Simulation summary

* InGa7Sb8 (F-43m), interstitial Mg: the study of a defect (r2SCAN+rVV10, against HSE06's band edges) defect formation energy E_f (EF at midgap, most favorable chemical potentials) 1.52 eV, interstitial formation energy at mid-gap (elemental reference) 0.97 eV